{"formula": "low-density amorphous InGaZnO₄ (5.24 g/cm³)", "case": "Zn atom (bonded to 4 O; 3.21 Å from the defect) at interstitial H (charge -1; as H on metal; nearest metals Ga at 1.6 Å, Zn at 1.8 Å, Ga at 3.0 Å, Zn at 3.2 Å and Ga at 3.3 Å)", "xc": "DFT-r2SCAN", "remark": "such values missed their lab check; a learned potential made the glass; usually not the lowest form at this charge", "quadrupole coupling C_Q of ⁶⁷Zn [MHz]": -10.5, "field-gradient asymmetry η": 0.59}